Within HSE06, Ti on Al's site next to interstitial H in wurtzite AlN (P63mc) (in its lowest form at each charge) (remark: not checked against measurements) is found to have a relaxation volume in charge state -1 with the Fermi level at the valence band maximum of 8.5 Å³, a relaxation volume of the defect with charge -1, electron chemical potential at the CBM of 1.5 Å³, a linear strain dependence of the formation energy under in-plane biaxial tension on (001), defect charge -1, Fermi level pinned at the valence band edge of -268 meV/% and a dE_f/dε (uniaxial stress ∥ [100], tensile ε > 0, q = -1, EF = E_VBM) of -95 meV/%.
the gas-phase dissociative ionization e⁻ + TaCl4(OiPr) → TaCl3(OiPr)⁺ + Cl + 2 e⁻ was studied in ωB97M-V//ωB97X-D3(BJ) (remark: not checked against measurements), where its thermochemical onset at 0 K equals 10.18 eV.
a single gas-phase pair of neutral O and Nb atoms (collision: head-on, energy: CM frame, electronic state: lowest found) was studied in scalar-relativistic LDA (remark: not checked against measurements), where its minimum internuclear distance at a collision energy of 1000 eV equals 0.4338 angstrom and its minimum internuclear distance at a collision energy of 3000 eV equals 0.2832 angstrom.
Within HSE06-D3(BJ)//r²SCAN+rVV10, the reaction SnCl2(g) + H* → SnHCl2* (insertion in a surface bond) at a surface Ge atom next to Ge on Si(001)-2×1 with H termination (lateral cell size 2.36 nm²) (remark: its k-points omit Γ, so the gap may be too wide) is found to have a calculated thin-slab band gap with surface states for the starting surface of 2.42 eV, a position of the slab's highest filled level on the vacuum scale prior to the reaction step of -5.62 eV, a pre-reaction slab LUMO (vs. vacuum) of -3.20 eV, a calculated band gap of the thin slab at the transition state (surface states included) of 1.67 eV and a calculated E_LUMO − E_HOMO of the thin slab with the products on the surface (surface states counted) of 2.42 eV.
A sulfur-for-nitrogen substitution in β-Si3N4 (P63/m, hexagonal) (N site surrounded by 3 Si atoms averaging 1.74 Å away, m_tot(q = -1) = 0 μB, m_tot(q = -2) = 1 μB, q = -1 not in its ground-state configuration) was studied in HSE06 (remark: it has rearranged away from the named sites; one charge is never the lowest (negative U); such values missed their lab check), where its E(q = -1, Req of q = -2) − E(q = -1, Req of q = -1) equals 1.12 eV, its Huang–Rhys factor on the q = -1 potential energy surface, starting from the q = -2 structure equals 36, its energy of the effective phonon mode at charge -1, 1D configuration coordinate for the -1/-2 transition equals 27 meV, its E(q = -2, Req of q = -1) − E(q = -2, Req of q = -2) equals 1.26 eV, its Huang–Rhys factor on the q = -2 potential energy surface, starting from the q = -1 structure equals 38 and its energy of the effective phonon mode at charge -2, 1D configuration coordinate for the -1/-2 transition equals 29 meV.
A Cl atom (in Cl3Hf; bonded to Hf, and to Hf of the surface; accepting an H bond from N) of the adsorbed product of the step N-H* + HfCl4 → N-HfCl3* + HCl on aminated m-HfO2(001) (3.8 μ-NH2 nm⁻², 3.8 μ-OH nm⁻²) (θ = 0.95 nm⁻²) was studied in r²SCAN ΔSCF on r²SCAN+rVV10 geometries (remark: its lab check passed, but had no case like this; the surface is metastable, as it has a lower form; the product may have lower forms), where its chlorine 2p3/2 ionisation energy referred to the adsorbate-free surface's vacuum level after calibration against a single measured line equals 203.14 eV.
Within RPBE, C occupying an interstitial site at the coincidence boundary between Al3Sc(111) and N-terminated TiN(111) (areal solute density 1/0.87 nm⁻², commensurate 1:4 surface cells, θ = 0°, ε(TiN) = -3.4%, -3.4%) (remark: not checked against measurements; an idealized interface, with no sites tried inside the TiN) is found to have a segregation energy at the most stable site, relative to an interstitial site in bulk Al3Sc (negative = favourable) of 0.11 eV.
An In atom (with a share of the trapped electrons; neighbours O at 2.15, 2.22 and 2.36 Å; nearest metal Zn at 2.72 Å; 3.9 Å from the defect) at interstitial H (charge -1; as a hydroxyl; nearest metals Zn at 2.5 Å, Zn at 2.5 Å, Zn at 3.2 Å, Ga at 3.6 Å and In at 3.6 Å) in amorphous InGaZnO4 with a low mass density of 4.75 g cm⁻³ was studied in r2SCAN (remark: not checked against measurements; a learned potential made the glass; metals trap two of the electrons, and in HSE06 such forms are almost never as stable as charge +1; without the cell's charged background, about 0.2 eV higher per unit of positive charge; with the core hole its sign may differ), where its In 1s XPS binding energy shift (initial-state approximation) referenced to the mean of all In sites in the defect-free film equals -0.09 eV and its initial-state contribution to the In 1s binding energy shift, referenced to the same atom with no defect present equals -0.18 eV.